Calculated properties

At the PBEsol level, ordered ZnS0.25Se0.5Te0.25 in C2/m shows an energy of formation of -0.4 eV/atom.